formula; system; functional; remark; result
regular O atom near the interface of amorphous SiO2 on rutile SnO2(101); 0.8 Å into the amorphous SiO2 from interface 1, total charge +1, reaction: O-H → H on another O, sought towards the channel's middle; HISS; "one path at one site in one model; a route with other bond changes is lower; not checked against measurements"; "ΔE‡ (forward) 1.81 eV; reverse energy barrier 1.06 eV"
amorphous Ga-Zn mixed oxide with a molar Ga-to-Zn ratio of 1:2; "Zn atom (with a share of the trapped electrons; neighbours O at 2.03, 2.16 and 2.42 Å; nearest metal Zn at 2.44 Å; 2.08 Å from the defect) at an O vacancy holding one H (charge -1; as H on metal; the missing O was bonded to 1 Ga and 3 Zn; nearest metals Ga at 1.8 Å, Zn at 2.1 Å, Zn at 2.2 Å, Zn at 2.8 Å and Zn at 3.2 Å)"; LAK ΔSCF on r2SCAN geometries; "not checked against measurements; a learned potential made the glass; metals trap two of the electrons, and in HSE06 such forms are almost never as stable as charge +1; without the cell's charged background, about 0.2 eV higher per unit of positive charge"; ΔBE(Zn 2p) relative to the Zn mean in the defect-free film 0.51 eV